DFT-r2SCAN gives the Al_Rh-H_i pair in elemental rhodium (Rh) (Fm3̄m) (108-site cell, d_pair = 4.25 Å, 1 host neighbor in common, CN(H–Rh) = 6) (remark: not checked against measurements) a binding energy (positive if they attract) of 0.017 eV.

DFT-r2SCAN predicts that the complex of two manganese atoms replacing two ruthenium atoms in elemental ruthenium (Ru) (P6₃/mmc) (supercell of 96 sites, antiferromagnetically aligned pair, relaxed distance 4.69 Å, unrelaxed 4.69 Å, 2 shared host neighbours) (remark: this method missed its lab check on indium's pairs in Cu and Ag; the functionals find different magnetic states; this functional magnetizes the host in some of these cells, perhaps spuriously) has a binding energy (positive if they attract) of 0.037 eV.

DFT-r2SCAN gives the interstitial-interstitial C–N complex in molybdenum (Mo) (Im3̄m) (108-site supercell, pair separation 3.66 Å, 1 common host neighbor, C coordinated by 6 Mo and N by 6 Mo) (remark: not checked against measurements; the interaction reaches far, so further shells and periodic images may matter) a binding energy (positive if they attract) of 0.374 eV.

HSE06-D3(BJ) on r²SCAN+rVV10 geometries predicts that a single carbon atom on a pristine suspended single-layer 1H-WS₂ membrane (remark: barely checked against measurements; a lower state that displaces an atom of the sheet isn't counted) has a binding energy (at its deepest site, against the free atom, positive if bound) of 2.79 eV.